crystal; symmetry; case; functional; N(E) within ~0.4 eV of E_F [states/eV per atom]
CaRhSb2; R3m; -; DFT-r2SCAN; 0.377
La2Pt3HfGe4; C222; Sb substituting for Ge (site 1 of 3), 1 in 12; DFT-r2SCAN; 0.340